Calculated properties

| Compound | System | Theory | Remark | Result |
|---|---|---|---|---|
| amorphous TiO2 with 4.1 OH per nm² | reaction O-[C4H12NSi]* + Hf(NMe2)4 → O-Hf(NMe2)3* + [C4H12NSi]NMe2* (Hf(NMe2)4 = tetrakis(dimethylamido)hafnium) at a full inhibitor layer of bis(dimethylamino)dimethylsilane (bound by SiMe2(NMe2)2 + H* → SiC4H12N* + C2H7N; 2.0 per nm²), 1.46 nm² cell | HSE06-D3(BJ)//r2SCAN+rVV10 | not checked against measurements; one patch of a glass that a learned potential made | reaction energy (from the separated reactants to the adsorbed products) -0.77 eV |
| CH2OH* → CHOH* + H* on Rh(211) | - | rev-vdW-DF2 | not checked against measurements | reaction energy (each species adsorbed separately) -0.37 eV |